Simulation summary

crystal, system, method, remark, EA [eV]
ZrSnS2Se2, freestanding sheet, HSE, doubtful, 6.02
Sc2Sb2SeS2Te3, freestanding sheet, HSEsol, -, 4.50
WTeSe, sheet, HSE, -, 3.20
GaSbSe2Te, "sheet, +1.5% biaxial strain in its plane", GGA-PBEsol, doubtful, 5.26
ZrPtS2Se2, freestanding sheet, r²SCAN, -, 5.13
MoSe2 (molybdenum(IV) selenide), freestanding sheet, HSE, -, 3.58
GeSe (germanium(II) selenide), freestanding sheet, PW91, -, 3.46
Bi2InSbTe6, "freestanding sheet, biaxial in-plane strain ε = +1%", GGA-PBE, doubtful, 4.89
Pt4Tl2Bi3Br3, freestanding sheet, vdW-DF-cx, doubtful, 3.84
BSb, sheet, r²SCAN, -, 4.21
As, sheet, LDA, -, 3.77
HfSTe, "freestanding sheet, biaxial in-plane strain ε = +0.75%", HSE06@PBE, doubtful, 4.90
SnSSe, sheet, LDA, doubtful, 5.67
CdI2, sheet, GGA-PBEsol, -, 3.83
ZrAsBr, "freestanding sheet, uniaxial ΔL/L_0 = +1.2% along the in-plane direction orthogonal to a shortest lattice vector", PBE0@PBE, doubtful, 2.78
Al6Se5S, "sheet, +1% biaxial strain in its plane", LDA, -, 3.99
SnS2 (stannic sulfide), freestanding sheet, HSE, -, 5.05
SnNBr, sheet, GGA-PBE, -, 4.96
Sb2Te3 (diantimony tritelluride), freestanding sheet, RPBE, -, 4.24
Sn6MgZnO8, freestanding sheet, HSE, doubtful, 1.86
WS2, "sheet, +1% biaxial strain in its plane", r²SCAN, -, 4.21
GeSb2Te4 (GST-124), "freestanding sheet, cell parameters taken from SnSb2Te4", GGA-PBEsol, -, 4.36
In2GaSe3, "sheet, +1% uniaxial strain along a shortest lattice vector, other dimensions held", GGA-PBEsol, -, 4.30
HfSe2 (hafnium(IV) selenide), freestanding sheet, HSE, -, 4.77